Simulation summary

* alpha-PbO2-type SnO₂, +2.4% [001] uniaxial strain: rigid-ion Morse (force field) E_strained − E_unstrained 5.996 meV per atom, uniaxial stress (+ tensile, − compressive) 6.773 GPa
* monoclinic Y2O3 (space group C2/m), +4.5% biaxial strain in the (010) plane: PET-MAD-S 1.6+D3(BJ) (machine-learned potential) E_strained − E_unstrained 42.87 meV per atom, mean in-plane normal stress in the tension-positive convention 11.06 GPa
* Pb3SnSe2Te2 (space group P4/mmm), +1.5% uniaxial strain along [110]: PET-OMat-S (machine-learned potential) E_strained − E_unstrained 2.075 meV per atom, uniaxial stress (+ tensile, − compressive) 1.346 GPa
* ZrHfS₂Te₂, two-dimensional crystal, uniaxial strain ε_yy = +1%, y in-plane and ⊥ shortest lattice vector: DFT (r2SCAN) E_strained − E_unstrained 0.756 meV per atom, uniaxial stress (tension positive) 0.641 N/m
* TaNbRu2Cu4 (space group Pmm2), -2% uniaxial strain along [001]: PET-OMAD-S (machine-learned potential) E_strained − E_unstrained 2.073 meV per atom, uniaxial stress (+ tensile, − compressive) -2.456 GPa
* CuInSn (space group F-43m), -1% uniaxial strain along [100]: PET-MAD-S 1.6 (machine-learned potential) E_strained − E_unstrained 0.456 meV per atom, uniaxial stress (+ tensile, − compressive) -0.642 GPa
* Ca2TeF2 (space group P-3m1), -0.5% biaxial strain in the (11-20) plane: r2SCAN+SOC E_strained − E_unstrained 0.341 meV per atom, mean in-plane normal stress in the tension-positive convention -0.526 GPa
* RbCuWO4 (space group I-4), +3% biaxial strain in the (001) plane: AM05 E_strained − E_unstrained 3.120 meV per atom, mean in-plane normal stress in the tension-positive convention 0.951 GPa
* Ga₂AsSb (space group R3m), -1% (10-10) biaxial strain: MACE-MPA-0 (machine-learned potential) E_strained − E_unstrained 1.640 meV per atom, mean in-plane normal stress in the tension-positive convention -0.991 GPa
* UIr2Ge2 (space group I4/mmm), +3% biaxial strain in the (001) plane: CHGNet 0.3.0 (machine-learned potential) (remark: not the ground state) E_strained − E_unstrained 5.386 meV per atom, mean in-plane normal stress in the tension-positive convention 1.073 GPa
* InCdRbI₄Br₂ (space group C2), biaxially strained by +1.5% in the (001) plane, cell otherwise fixed: DFT (r2SCAN) E_strained − E_unstrained 1.963 meV per atom, mean in-plane normal stress in the tension-positive convention 0.545 GPa
* InCuSrS₃ (space group Cmcm), -1.5% [001] uniaxial strain: DFT-PBEsol E_strained − E_unstrained 1.082 meV per atom, uniaxial stress (+ tensile, − compressive) -1.077 GPa
* Ni₃IrGe₂Si₂ (space group Pm), uniaxial strain ∥ [001]: +2.4%, transverse dimensions constant: PET-OMat-S (machine-learned potential) E_strained − E_unstrained 4.814 meV per atom, uniaxial stress (+ tensile, − compressive) 4.567 GPa
* BiLuC₃N₆ (space group R3), -2% (0001) biaxial strain: PET-OMat-S (machine-learned potential) E_strained − E_unstrained 3.184 meV per atom, mean in-plane normal stress in the tension-positive convention -1.566 GPa
* IrF₄ (space group Fdd2), +1% (100) biaxial strain: MACE-MPA-0 (machine-learned potential) (remark: doubtful: it relaxed to a cell whose proportions differ from the given one's by over 8%) E_strained − E_unstrained 0.316 meV per atom, mean in-plane normal stress in the tension-positive convention 0.370 GPa
* Al₃Pd₄La₂Si (space group P-4m2), biaxially strained by +2.4% in the (100) plane, cell otherwise fixed: DFT (r2SCAN) E_strained − E_unstrained 15.82 meV per atom, mean in-plane normal stress in the tension-positive convention 5.216 GPa